{"formula": "InGaZnO4 quenched into the amorphous state at 3 K ps⁻¹", "case": "O atom (bonded to 2 In, 1 Ga and 1 Zn; 3.69 Å from the defect) at an O vacancy (charge +2; the missing O was bonded to 3 In; nearest metals In at 1.9 Å, In at 2.3 Å, In at 2.3 Å, Ga at 3.0 Å and Ga at 3.5 Å)", "xc": "r²SCAN", "remark": "such values missed their lab check; a learned potential made the glass", "¹⁷O quadrupolar coupling constant C_Q [MHz]": 2.24, "EFG asymmetry parameter η": 0.81}